DFT results

Crystal; System; Theory; Remark; Result
non-crystalline InGaZnO4 bearing 6.9 surface OH groups per nm²; reaction O-H* + SnBr4 → O-SnBr3* + HBr (first ligand exchange), calculated in a cell of 1.16 square nanometers; HSE06-D3(BJ)//r2SCAN+rVV10; "one patch of a glass that a learned potential made; other bonds change too"; "calculated electronic gap of the thin slab model with its surface states following the reaction and release of any volatile product 2.84 eV; highest occupied level of the slab relative to the vacuum level after the reaction and removal of any gaseous product -7.64 eV; position of the reacted slab's lowest empty electronic state relative to E_vac after release of any product gas -4.80 eV"
β-Si3N4(0001) with NH2 at 6.0 × 10¹⁴ cm⁻² and NH at 6.0 × 10¹⁴ cm⁻²; reaction N-H* + B(OEt)3 → N-B(OEt)2* + EtOH (first ligand exchange), calculated in a cell of 1.50 square nanometers; HSE06-D3(BJ)//r2SCAN+rVV10; -; "calculated thin-slab E_g including surface states prior to reaction 4.14 eV; vacuum-aligned highest occupied eigenvalue of the initial slab -4.87 eV; E_LUMO − E_vac of the slab before reaction -0.73 eV; calculated thin-slab E_g at the TS including surface states 4.28 eV; calculated electronic gap of the thin slab model with its surface states following the reaction and release of any volatile product 4.21 eV; highest occupied level of the slab relative to the vacuum level after the reaction and removal of any gaseous product -4.98 eV"
α-cristobalite SiO2(101) surface with 4.9 single silanol groups/nm²; "reaction O-SiH2I* + OH → O-SiHI* + H2O (hydrogen abstraction by a radical; following O-H* + SiH2I2 → O-SiH2I* + HI; the grafted Si is bonded to one O of the surface), calculated in a cell of 1.63 square nanometers"; HSE06-D3(BJ)//r2SCAN+rVV10; -; "calculated thin-slab E_g including surface states prior to reaction 6.28 eV; vacuum-aligned highest occupied eigenvalue of the initial slab -7.59 eV; E_LUMO − E_vac of the slab before reaction -1.31 eV; calculated electronic gap of the thin slab model with its surface states following the reaction and release of any volatile product 2.78 eV; highest occupied level of the slab relative to the vacuum level after the reaction and removal of any gaseous product -6.13 eV; position of the reacted slab's lowest empty electronic state relative to E_vac after release of any product gas -3.34 eV"
monoclinic ZrO2 (001) surface without adsorbates; "etch step *OH + *OH → *O + H2O(g) (H2O forming from OH and a neighbouring OH; once the site has reacted with 2 HCl), computational cell spanning 1.07 nm² in the surface plane"; HSE06-D3(BJ)//r2SCAN+rVV10; "the initial surface may have a lower form; the surface is metastable, as it has a lower form"; "calculated E_g of the thin slab before reaction, surface states included 5.06 eV; pre-reaction highest occupied energy level of the slab with respect to vacuum -8.52 eV; vacuum-aligned LUMO level of the starting slab -3.46 eV"
F-terminated Si(100)-(2×1) (one F per dimer atom); "etch step (*O)(*Si)(*SiF)SiF + F2(g) → (*O)(*Si)SiF2 + *SiF2 (F2 breaking the Si-Si dimer bond; O inserted in one of its back bonds), computational cell spanning 1.18 nm² in the surface plane"; r2SCAN+rVV10; its k-points omit Γ, so the gap may be too wide; "calculated E_g of the thin slab before reaction, surface states included 1.65 eV; calculated gap between the highest occupied and lowest unoccupied levels of the thin slab, surface states included, after the step and loss of any gaseous product 1.64 eV"
hydroxylated wurtzite ZnO(0001) (5.6 nm⁻² bridging OH); etch step *Zn + *OH + HCl(g) + H2O(g) → *Zn-Cl + H2O(g) + H2O(g) (HCl turning OH into H2O, with H2O as the proton's relay), computational cell spanning 1.08 nm² in the surface plane; HSE06-D3(BJ)//r2SCAN+rVV10; the polar slab has an unscreened field; "calculated E_g of the thin slab before reaction, surface states included 2.83 eV; pre-reaction highest occupied energy level of the slab with respect to vacuum -5.01 eV; vacuum-aligned LUMO level of the starting slab -2.18 eV"
InP(110) (clean surface); "reaction In(CH3)3(g) → In(CH3)2* + CH3* (dissociative adsorption; In(CH3)2 goes to the P atom and CH3 to the In atom) at two top atoms that face each other across a trough (bare In and bare P), calculated in a cell of 1.47 square nanometers"; HSE06-D3(BJ)//r2SCAN+rVV10; "its k-points omit Γ, so the gap may be too wide; the saddle covers only a later part of the step; the saddle may be that of another motion"; calculated thin-slab E_g at the TS including surface states 2.26 eV
Ge(100)-(2×1), with one OH and one H on each dimer, and every OH on the same side of the row; etch step (*Ge)2(*GeH)Ge(OH) + HF(g) + HF(g) → (*Ge)2(*GeH)GeF + HF(g) + H2O(g) (HF replacing OH, with a second HF as the proton's relay), at the Ge that starts bonded to O at 1.80, Ge at 2.44, Ge at 2.45 and Ge at 2.52 Å, whose 1.80 Å bond breaks, 1.28 nm² cell; HSE06-D3(BJ)//r2SCAN+rVV10; its k-points omit Γ, so the gap may be too wide; "calculated E_g of the thin slab before reaction, surface states included 1.77 eV; pre-reaction highest occupied energy level of the slab with respect to vacuum -5.31 eV; vacuum-aligned LUMO level of the starting slab -3.54 eV; calculated E_g of the thin slab at the TS, surface states included 1.71 eV; calculated gap between the highest occupied and lowest unoccupied levels of the thin slab, surface states included, after the step and loss of any gaseous product 1.76 eV; highest occupied energy level of the slab relative to vacuum after the reaction step and removal of any gaseous product -5.56 eV"